Simulation summary

With rSCAN, we obtain for CdHgSnSiBi₄ (space group I4̄, no. 82) (remark: doubtful: it includes the strain energy of another functional's geometry) an energy relative to the composition-weighted average of Hg₂SnSiBi₄ and Cd₂SnSiBi₄ in their I4̄ forms of 1.237 meV/atom.